{"compound": "tetragonal Cu₃Pt₁₂Cr", "space_group": "P4/mmm", "method": "r²SCAN", "remark": "metallic, and in good metals electrons carry most of the heat", "ratio of bulk modulus to shear modulus": 2.98, "longitudinal sound velocity [km s⁻¹]": 4.36, "transverse sound velocity [km s⁻¹]": 2.10, "Debye sound velocity vD [km s⁻¹]": 2.36, "Debye characteristic temperature [K]": 288, "minimum lattice thermal conductivity κ_min [W/(m K)]": 0.80}
{"compound": "W2Ir2PtB5", "space_group": "Imm2", "method": "r²SCAN", "remark": "metallic, and in good metals electrons carry most of the heat", "ratio of bulk modulus to shear modulus": 1.88, "longitudinal sound velocity [km s⁻¹]": 5.83, "transverse sound velocity [km s⁻¹]": 3.25, "Debye sound velocity vD [km s⁻¹]": 3.62, "Debye characteristic temperature [K]": 488, "minimum lattice thermal conductivity κ_min [W/(m K)]": 1.4}
{"compound": "orthorhombic Mn₃Ba₄O₁₀", "space_group": "Cmce", "method": "r2SCAN+U", "ratio of bulk modulus to shear modulus": 1.96, "longitudinal sound velocity [km s⁻¹]": 5.54, "transverse sound velocity [km s⁻¹]": 3.05, "Debye sound velocity vD [km s⁻¹]": 3.40, "Debye characteristic temperature [K]": 419, "minimum lattice thermal conductivity κ_min [W/(m K)]": 1.1}
{"compound": "triclinic MnSr₂N₃", "space_group": "P1̄", "method": "r²SCAN", "ratio of bulk modulus to shear modulus": 1.90, "longitudinal sound velocity [km s⁻¹]": 5.74, "transverse sound velocity [km s⁻¹]": 3.19, "Debye sound velocity vD [km s⁻¹]": 3.55, "Debye characteristic temperature [K]": 425, "minimum lattice thermal conductivity κ_min [W/(m K)]": 1.1}